Calculated properties

According to r2SCAN, Cu-for-Al substitution at the Σ5 (210)[001] symmetric tilt grain boundary in NiAl of CsCl type (one impurity atom per 0.73 nm²) (remark: not checked against measurements) has a segregation energy from a substitutional site in bulk NiAl (negative if bound) (most stable site) of -0.13 eV.